monoclinic GeN4SiSn (space group No. 6) was studied in PBE, where its conduction-band effective mass equals 0.26 m₀.